First-principles data

LAK + Boltzmann transport run on fcc Ir(111) with 7.8 nm⁻² of C, randomly deposited and then annealed, mean of 2 samples, 102 Å² surface cell (remark: the same calculation in r2SCAN missed its lab check) finished: diffuseness 1 - p of electron scattering (share of drift momentum lost, 0 if specular) = 0.817, added resistivity times thickness per surface of a thick film = 4.84 μΩ cm nm
PBEsol + Boltzmann transport run on H/bcc-Mo(100) (8.2 atoms nm⁻², randomly deposited, then annealed), mean of 2 samples, 159 Å² surface cell (remark: the same calculation in r2SCAN missed its lab check; the bare face reconstructs in this cell) finished: diffuseness 1 - p of electron scattering (share of drift momentum lost, 0 if specular) = 0.856, added resistivity times thickness per surface of a thick film = 10.48 μΩ cm nm
r2SCAN + Boltzmann transport run on fcc Rh(110) roughened by a half-monolayer strip of its own atoms between two straight steps, steps about 15.2 Å apart, 82 Å² surface cell (remark: this method missed its lab check) finished: diffuseness 1 - p of electron scattering (share of drift momentum lost, 0 if specular) = 0.727, added resistivity times thickness per surface of a thick film (averaged over current directions) = 4.34 μΩ cm nm, added resistivity times thickness per surface of a thick film (current along [1-10], parallel to the steps) = 3.04 μΩ cm nm, added resistivity times thickness per surface of a thick film (current along [001], across the steps) = 5.64 μΩ cm nm
LAK + Boltzmann transport run on hcp Ru(101̄0) surface with a single Ti adatom per surface supercell, cut with its top layer 0.78 Å above the next, 92 Å² surface cell (remark: the same calculation in r2SCAN missed its lab check) finished: diffuseness 1 - p of electron scattering (share of drift momentum lost, 0 if specular) = 0.709, added resistivity times thickness per surface of a thick film (averaged over current directions) = 4.79 μΩ cm nm, added resistivity times thickness per surface of a thick film (current along [1-210]) = 6.09 μΩ cm nm, added resistivity times thickness per surface of a thick film (current along [0001]) = 3.49 μΩ cm nm, diffuse-scattering cross-section per defect = 23.3 Å², rise in resistivity times thickness over the clean surface's, scaled to one defect per nm² = 1.58 μΩ cm nm
LAK + Boltzmann transport run on aluminum-terminated CsCl-type RuAl(100) surface after adsorption of one hydrogen atom per cell, 142 Å² surface cell (remark: the same calculation in r2SCAN missed its lab check on pure metals; a wider cell would probably scatter more) finished: diffuseness 1 - p of electron scattering (share of drift momentum lost, 0 if specular) = 0.032, added resistivity times thickness per surface of a thick film = 0.27 μΩ cm nm, diffuse-scattering cross-section per defect = 2.6 Å², rise in resistivity times thickness over the clean surface's, scaled to one defect per nm² = 0.21 μΩ cm nm
r2SCAN + Boltzmann transport run on bcc W(110) roughened by a half-monolayer strip of its own atoms between two straight steps, steps about 12.9 Å apart, 71 Å² surface cell (remark: this method missed its lab check) finished: diffuseness 1 - p of electron scattering (share of drift momentum lost, 0 if specular) = 0.512, added resistivity times thickness per surface of a thick film (averaged over current directions) = 7.44 μΩ cm nm, added resistivity times thickness per surface of a thick film (current along [1-1-1], parallel to the steps) = 5.34 μΩ cm nm, added resistivity times thickness per surface of a thick film (current along [1-12], across the steps) = 9.54 μΩ cm nm
r2SCAN + Boltzmann transport run on fcc Cu(111) roughened by 0.5 monolayer of its own atoms on random lattice sites, mean of 2 samples, 89 Å² surface cell (remark: this method missed its lab check) finished: diffuseness 1 - p of electron scattering (share of drift momentum lost, 0 if specular) = 0.564, added resistivity times thickness per surface of a thick film = 6.57 μΩ cm nm
PBEsol + Boltzmann transport run on CsCl-type NiAl(110) with an ordered adlayer of one H atom per primitive surface cell, primitive surface cell (remark: the same calculation in r2SCAN missed its lab check on pure metals; the layer's order was imposed; the layer has no moiré or disorder to scatter from) finished: diffuseness 1 - p of electron scattering (share of drift momentum lost, 0 if specular) = 0.783, added resistivity times thickness per surface of a thick film (averaged over current directions) = 10.79 μΩ cm nm, added resistivity times thickness per surface of a thick film (current along [001]) = 7.62 μΩ cm nm, added resistivity times thickness per surface of a thick film (current along [1-10]) = 13.94 μΩ cm nm